DFT results

compound	space group	theory	atomic volume [Å3/atom]
Mg3PbZn2S6	P1	DFT (PBEsol)	21.9